hydroxylated α-cristobalite SiO2(101) (single silanols, 4.9 OH/nm²), band of the bend of OH bonded to Hf and Si (one mode per cell) at the reacting site before the step O-HfCl3* + glycol → O-HfCl2(OCH2CH2OH)* + HCl (earlier: HfCl4 binds at O-H and loses Cl as HCl), simulation cell of 1.6 nm² by r2SCAN+rVV10 (remark: such values missed their lab check in r2SCAN+rVV10) → vibrational frequency in the harmonic approximation 1136 1/cm, ν̃_harm with H replaced by ²H 870 1/cm